Calculated properties

We ran transition-state theory on ωB97M-V//r²SCAN+rVV10 on the reaction O-H* + Ru(EtCp)(dmpd) → O-Ru(EtCp)* + Hdmpd (Ru(EtCp)(dmpd) = (2,4-dimethylpentadienyl)(ethylcyclopentadienyl)ruthenium) at a full inhibitor layer of acetic acid (bound by AcOH + OH* → C2H3O2* + H2O; 0.7 per nm²) on methylated amorphous SiO2 with 2.8 Si-CH3/nm² and 1.4 OH/nm² (model of SiOCH) (surface cell area 1.45 nm², p = 10 Pa) (remark: not checked against measurements; one patch of a glass that a learned potential made; the slab may have a lower form; the top may be a constrained point on the way into the layer; with estimated vibrations) and found that its log10 of the net rate per site in s⁻¹ at 150 °C, ignoring competing reactions is -14.0, its log10 of the net rate per site in s⁻¹ at 250 °C, ignoring competing reactions is -11.4 and its log10 of the net rate per site in s⁻¹ at 350 °C, ignoring competing reactions is -9.8.